r2SCAN gives MgSe2O5 [Pbcn] a volume of 13.4 Å³/atom.
r2SCAN gives the (210) facet of cubic Ca₆RuO₈ [Fm3̄m, No. 225] (outermost layer O, subsurface Ca₂RuO₂, from the bulk band edges) an ionization energy of 3.08 eV.